Calculated properties

Ni4ZnY in #65
functional: PBE
lowest optical phonon at the zone centre (negative if imaginary): 107.0 cm⁻¹

SiGe in #11, +2.4% (001) biaxial strain, out-of-plane dimension fixed
functional: Tersoff (force field)
lowest optical phonon at the zone centre (negative if imaginary): 124.2 cm⁻¹

L10 AgAu
functional: MACE-MPA-0 (machine-learned potential)
lowest optical phonon at the zone centre (negative if imaginary): 87.20 cm⁻¹

SnPdCu6 in #123
functional: SevenNet-l3i5 (machine-learned potential)
lowest optical phonon at the zone centre (negative if imaginary): 92.17 cm⁻¹

V2MoRu in Fm-3m, at 6 GPa
functional: WC
lowest optical phonon at the zone centre (negative if imaginary): 212.0 cm⁻¹

HfSiO4 in #115
functional: PBEsol
lowest optical phonon at the zone centre (negative if imaginary): -137.9 cm⁻¹
mean electronic relative permittivity: 4.878
long-wavelength refractive index (mean over directions): 2.209
birefringence (extraordinary less ordinary index): -0.025
measured: HfSiO4 (phase not stated): electronic permittivity = 3.8

PbO, sheet, +0.5% uniaxial strain along a shortest lattice vector
functional: PBEsol
lowest optical phonon at the zone centre (negative if imaginary): 54.27 cm⁻¹

cubic Na3SbSe4
functional: PET-OMat-S (machine-learned potential)
lowest optical phonon at the zone centre (negative if imaginary): 49.67 cm⁻¹

anti-NiAs-type NbN, +2% strain applied along the [0001] axis
functional: PBE
lowest optical phonon at the zone centre (negative if imaginary): 165.9 cm⁻¹

HgZn4S5 in I-4m2
functional: PET-MAD-S 1.6 (machine-learned potential)
lowest optical phonon at the zone centre (negative if imaginary): 24.92 cm⁻¹

cinnabar (HgS), -1% (0001) biaxial strain
functional: PET-OMat-S+D3(BJ) (machine-learned potential)
lowest optical phonon at the zone centre (negative if imaginary): 37.55 cm⁻¹

MoTiCN in #160
functional: PET-OMat-S (machine-learned potential)
lowest optical phonon at the zone centre (negative if imaginary): 143.1 cm⁻¹